monoclinic VF₃·2H₂O (P2₁/c) / r2SCAN+U+rVV10 / Curie–Weiss temperature -13 K
C16H26Cl2CoN2O2 (P-1) / r2SCAN+rVV10 / Curie–Weiss temperature -2.6 K